Computed values

r2SCAN meta-GGA gives Ir₃Co₄Rh (P4mm, #99) (at 6 GPa) a volume of 12.4 Å³/atom.
SevenNet-0 (machine-learned potential) predicts that Ir₂CuAl₄ (R3̄m, #166) has a formation energy of -0.71 eV/atom.